optB88-vdW predicts that In4Rh2Ir (R-3m, no. 166) (remark: doubtful: it includes the strain energy of another functional's geometry) has a formation energy from the elements of -0.18 eV/atom.
DFT (PBEsol) gives Cu4Ni4Pd (I4/mmm, no. 139) a formation energy from the elements of 0.02 eV/atom.
r²SCAN+rVV10 gives V3Te2 (I4/mmm, no. 139) (remark: doubtful: it includes the strain energy of another functional's geometry) a formation energy from the elements of -0.24 eV/atom.
r2SCAN meta-GGA gives Ni2Ta3 (I4/mmm, no. 139) a formation energy from the elements of -0.16 eV/atom.
DFT (PBEsol) gives Zr5Hf3N8 (P3m1, no. 156) a formation energy from the elements of -1.88 eV/atom.
DFT-LDA predicts that Ga5As3Se3 (Pmm2, no. 25) (remark: doubtful: it includes the strain energy of another functional's geometry) has a formation energy from the elements of -0.40 eV/atom.
HSE06 hybrid DFT predicts that Al3CuNiPdZr3 (P-6, no. 174) has a formation energy from the elements of -0.68 eV/atom.
HSE06 hybrid DFT gives Sn3Y2Si (C222_1, no. 20) a formation energy from the elements of -0.38 eV/atom.
r2SCAN meta-GGA predicts that Ta3VW2 (P4/mmm) has a formation energy from the elements of -0.05 eV/atom.
TM predicts that YAu3Ga2 (C2/m) (remark: doubtful: it includes the strain energy of another functional's geometry) has a formation energy from the elements of -0.53 eV/atom.
rVV10 predicts that Sn3TaS8 (C2/m, no. 12) has a formation energy from the elements of -0.64 eV/atom.
PET-OMat-S (machine-learned potential) gives Ti3Ta3Ge4 (Amm2) a formation energy from the elements of -0.55 eV/atom.